Calculations on the substitutional Al-Ti pair (both on Cu sites) in copper (space group Fm-3m) (separated by 2.72 Å, their lattice sites by 2.53 Å, 4 host atoms adjacent to both, 108-site supercell) with RPBE on rescaled r2SCAN geometries (remark: the same calculation in r2SCAN missed its lab check on indium's pairs in Cu and Ag) yield a pair binding energy (positive when binding is favorable) of -0.071 eV.